Simulation summary

formula & space group & system & functional & remark & result & measured \\
\hline
Ba$_2$CoAgC & No. 123 & - & PBEsol & without LO-TO splitting & highest zone-center phonon 685 cm-1 & - \\
ilmenite-type zinc metatitanate & - & +2.25% strain applied along the [0001] axis & PBEsol & - & static dielectric constant 26.9 & unstrained ZnTiO3 (R-3): static permittivity = 19 (ceramic, at 10 GHz) \\
YCu5Te & P4/mmm & on the lattice of YPd5Te & r2SCAN & - & calculated band gap 0.00 eV & - \\
ordered Al$_{0.75}$Ga$_{0.25}$Te & No. 221 & - & PBEsol & - & bulk modulus 61 GPa & - \\